In₂O₃(001) (bixbyite, Ia-3) with an amorphous Al₂O₃ overlayer, O vacancy (charge 0; 0.1 Å into the amorphous Al2O3 from the interface; nearest its centre are In at 1.7 Å, Al at 1.9 Å and O at 2.0 Å) in a stack / PBEsol on HSE06 geometries (remark: atoms' shifts narrowly missed their lab check; one small model of the interface; includes a wider rearrangement of the stack) / defect-induced initial-state ΔEB(O 1s) for one atom at a distance of 3.3 Å from the defect center -0.32 eV / defect-induced initial-state ΔEB(O 1s) for one atom at a distance of 3.4 Å from the defect center 0.15 eV / defect-induced initial-state ΔEB(In 3d) for one atom at a distance of 3.5 Å from the defect center 0.23 eV / defect-induced initial-state ΔEB(Al 2p) for one atom at a distance of 3.6 Å from the defect center 0.12 eV / defect-induced initial-state ΔEB(Al 2p) for one atom at a distance of 3.7 Å from the defect center 0.33 eV
Ag at the coincidence interface of Ir(111) with Ti-terminated TiN(111), one solute atom per 1.02 nm², matched at 16:13 surface cells, rotated by 13.9°, TiN strained by 0.8% and 0.8% / PBEsol (remark: the same calculation in r2SCAN missed its lab check; an idealized interface, with no sites tried inside the TiN; the conductor would break within itself first) / ΔW_sep per solute atom (Rice-Wang), solute on the TiN fracture surface, negative for embrittlement -1.32 eV
amorphous HfO₂, OH-terminated at 6.7 per nm², recoil ejection of OH from the surface, T = 0 K, supercell area 1.19 nm², one trajectory following a 8.147 eV outward normal recoil of the whole OH species, with its O atom 1.41 Å deeper than the topmost atom and 2 O–Hf bonds to the surface / r2SCAN molecular dynamics (remark: a learned potential made the glass) / sum of the sphere-projected local magnetic moments on the OH at 59.66 fs 0.44 μB / sum of the sphere-projected local magnetic moments on the OH at 71.66 fs 0.44 μB / sum of the sphere-projected local magnetic moments on the OH at 83.66 fs 0.45 μB
amorphous ZrO₂ film with TiN(001) top and bottom electrodes and 5.2 × 10¹⁴ cm⁻² of extra oxygen, O atom (bonded to 3 Zr at 2.07 to 2.23 Å; 0.6 Å from the defect's centre; 4.5 Å into the amorphous ZrO2 from the electrode's outer plane) at an O vacancy (3.9 Å into the amorphous ZrO2 from the electrode's outer plane) in a stack / r2SCAN (remark: one small model of the interface; includes a wider rearrangement of the stack; atoms move off their sites; the defect has rebonded away from its first site) / q_Bader(O) in the ground state -1.36 e / electron gain on the core-hole atom in bands within about 1 eV of the Fermi level 0.00
cassiterite (SnO₂), gallium–hydrogen defect pair (Ga_Sn–Hᵢ), charge 0, Cs symmetry, local vibrational mode: the 4th highest of 4, mostly of atoms other than the defect's H, in a phonon gap / r2SCAN (remark: its lab check passed, but had no case like this) / Δω_harm (¹⁶O → ¹⁸O at an O site 0.98 Å from the defect H) -13.1 cm⁻¹
an O dangling bond (backed by one Si) with added F near the interface of SiO2 on the polar faces of 4H-SiC, 3.3 Å into the amorphous SiO2 from interface 1, the Si face, (0001), of 4H-SiC against SiO2 / HSE06 (remark: one site in one model; the passivant doesn't stay bonded at the defect; the defect moves or rebonds away from this site; its depth differs with its charge) / M_tot (spin) for charge state 0 2 μB / shortest bond length of the F atom, to Si, charge state 0 1.595 Å / Q(F) from IAO analysis, charge state 0 -0.52 e / largest atomic Hirshfeld spin population, on O, charge state 0 0.87 μB
interstitial O near the SiO₂/Si(110) interface, position 4.8 Å into a-SiO₂ from interface 1, 2 Si nearest neighbours at charge 0, 2 Si nearest neighbours at charge -2, EF at the top of the Si valence band, chemical potential set by O₂ molecules / HISS (remark: one site in one model; the defect moves or rebonds away from this site; not converged with the cell's size; its depth differs with its charge; not checked against measurements) / defect formation energy in charge state -2 1.97 eV
bixbyite In₂O₃, zinc–vacancy defect pair (ZnIn–VIn), at In sites with 6 O neighbors (average 2.18 Å) and 6 O neighbors (average 2.19 Å), spin moment 3 μB in the +1 charge state and 2 μB in the 0 charge state / DD-r2SCAN (remark: the same atoms are lower as another defect; the spin is unsure; such values missed their lab check) / vertical optical emission energy, conduction band to defect, charge +1 before capture 1.02 eV / vertical optical transition energy for electron ionization at q = 0 3.19 eV
a 3-atom In cluster on α-cristobalite SiO2(101) with 2.4 OSiMe3 and 2.4 OH per nm², unreacted with the surface / rev-vdW-DF2 (remark: the same calculation in r2SCAN+rVV10 missed its lab check; may include a change of the surface itself; an atom lies within the surface; the flat form isn't level) / energy of the non-flat (heaped or upright) geometry referenced to the flat-lying geometry -0.26 eV
amorphous oxide of In and Ga in the atomic ratio 2:1, In atom (neighbours O at 2.06, 2.11, 2.17 and 2.24 Å; H at 1.88 Å; nearest metal Ga at 3.22 Å; 1.88 Å from the defect) at an O vacancy holding two H (charge 0; as two H on metals; the missing O was bonded to 4 In; nearest metals In at 2.2 Å, In at 2.2 Å, In at 2.3 Å, In at 2.4 Å and Ga at 3.7 Å) / HSE06 on r2SCAN geometries (remark: such values missed their lab check, which had only other elements; a learned potential made the glass) / ¹¹⁵In NQCC (C_Q) 149 MHz / ηQ 0.58
layered hexagonal GaN co-doped with 16.7 cat% Ca and 16.7 cat% Zr, held flat, on a wurtzite-phase (0001) template at -2% epitaxial strain, single quasirandom Ga₃₂Ca₈Zr₈N₄₈ supercell / PBEsol (remark: not checked against measurements) / total energy relative to the wurtzite-structure film 383.3 meV per formula unit
amorphous oxide of Ga and Zn in the atomic ratio 1:5, Zn atom (bonded to 4 O; 3.69 Å from the defect) at interstitial H (charge +1; as a hydroxyl; nearest metals Zn at 2.4 Å, Zn at 2.5 Å, Zn at 2.6 Å, Zn at 2.6 Å and Ga at 2.8 Å) / HSE06 on r2SCAN geometries (remark: such values missed their lab check; a learned potential made the glass) / zinc-67 quadrupolar coupling C_Q 17.2 MHz
amorphous oxide of Ga and Zn in the atomic ratio 5:1, O atom (of a hydroxyl; neighbours Ga at 1.92 Å (which has 5 O), Zn at 2.04 Å (5 O); H at 0.963 Å; 0.96 Å from the defect) at interstitial H (charge -1; as a hydroxyl; nearest metals Zn at 2.5 Å, Ga at 2.5 Å, Ga at 2.5 Å, Ga at 2.6 Å and Ga at 2.8 Å) / HSE06 on r2SCAN geometries (remark: such values missed their lab check; a learned potential made the glass; metals trap two of the electrons; includes a lasting rearrangement of the glass) / oxygen-17 quadrupolar coupling C_Q -7.35 MHz / ηQ 0.84
wurtzite Al0.67Sc0.33N with Zn on 4.17% of the cation sites and Hf on 4.17% of the cation sites, stress-free, one quasi-random Al28Sc16Hf2Zn2N48 cell, uniform polarization reversal through the layered hexagonal structure / LDA (remark: the same calculation in r2SCAN+rVV10 missed its lab check; real films switch at far lower fields) / intrinsic coercive field from the maximum slope of the switching path, forward 5.4 MV/cm / intrinsic coercive field from the maximum slope of the switching path, backward 4.4 MV/cm
hydroxylated wurtzite ZnO(0001) (5.6 bridging OH/nm²), Si atom (in H8NSi3; bonded to 2 H and N, and to O of the surface; Si-N 1.76 Å, Si-surface O 1.69 Å) of reacted trisilylamine (split into H8NSi3 (on O and Zn) and H (on Zn)), surface coverage 0.92 nm⁻² / HSE06 ΔSCF on r2SCAN+rVV10 geometries (remark: not checked against measurements; the slab has an unscreened polarization field; other products may be lower) / ΔEB(Si 2p3/2) relative to gaseous SiH₃(NSi₂H₆) (reference Si bound to 3 H and N) -2.14 eV
OH-covered Si(111), one OH per surface Si, after OH→Cl exchange of 7.8 groups per nm², 1.15 nm² slab cell / r2SCAN+rVV10 / number of severed backbonds in the slab cell 0